Simulation summary

Calculations on an O atom (bonded to 2 In and 2 Zn; 2.61 Å from the defect) at an O vacancy holding one H (charge -1; as H on metal; the missing O was bonded to 1 In and 3 Zn; nearest metals Zn at 1.3 Å, In at 2.0 Å, Zn at 2.1 Å, Zn at 2.3 Å and Zn at 3.1 Å) in amorphous InZnO_x (In/Zn = 1/3) with DFT (r2SCAN) (remark: not checked against measurements; a learned potential made the glass; it may ionize in a larger cell; metals trap two of the electrons, and in HSE06 such forms are almost never as stable as charge +1; without the cell's charged background, about 0.2 eV higher per unit of positive charge; with the core hole its sign may differ) yield an initial-state O 1s core-level binding energy shift relative to the O average in the defect-free film of 0.24 eV and an initial-state ΔBE(O 1s) vs. the same atom without the defect of 0.07 eV.
With r²SCAN+rVV10 on rescaled r²SCAN geometries, we obtain for chlorine trapped by the aluminum vacancy in AlCTa2 (space group P6_3/mmc) (Cl coordinated by 3 Ta) (remark: not checked against measurements) a binding energy of interstitial chlorine to the vacancy excluding ZPE (positive for attraction) of 2.40 eV and a Cl–vacancy binding energy (relative to interstitial Cl, positive for attraction, with r2SCAN ZPE correction) of 2.40 eV.